Simulation summary

Crystal  Functional  Remark  Result
AlAs0.3125P0.0625Sb0.625/Al0.5625Ga0.4375P0.1875Sb0.8125 heterojunction, (001) orientation, at the in-plane lattice constant of GaSb  HSE06+SOC  -  electron barrier from the first layer into the second 0.110 eV; hole barrier from the first layer into the second -0.242 eV; theoretical first layer's gap 1.275 eV; theoretical second layer's gap 1.144 eV
2D heterostructure MoTeSe/MoxW1−xTe2 (x = 0.5)  r²SCAN+rVV10 with HSE06 band edges  this method failed a lab check: barrier for holes  hole barrier from the lower sheet into the upper 0.774 eV
lithiophosphate-structured Li3PO4(110) with a Pb(001) overlayer  r²SCAN+rVV10  this method failed a lab check: a work of adhesion's change between two substrates  work of separation 0.25 J/m²; work of adhesion (at most twice the metal's surface energy) 0.25 J/m²; contact angle 117 degrees
La2O3(110) [Ia-3] deposited on P(010) [Cmce]  r²SCAN+rVV10  -  work of separation 0.44 J/m²; shortest distance across 2.96 Å; interface dipole -0.78 eV
P4/mmm BaNb4O6(001) on Pnnm RuAs2(101)  r²SCAN+rVV10  this method failed a lab check: work of separation  work of separation 1.33 J/m²
largely disordered AlZr on amorphous Al2O3  r2SCAN  a learned potential made the glass  work function of the parted electrode 3.615 eV; unrelaxed work of separation 2.987 J/m²
Ga2AsP(100) [P-4m2] [zincblende (110)] covered by Ni3S2(01-12) [R32]  r²SCAN+rVV10 with HSE06 band edges  this method failed a lab check: a barrier's change between two metals on one substrate  electron barrier 1.16 eV; hole barrier 0.60 eV
Ga2O3(01-12) [R-3c] deposited on SrCu2O2(100) [I4_1/amd]  r²SCAN+rVV10  -  work of separation 1.86 J/m²; shortest distance across 1.91 Å; interface dipole 1.41 eV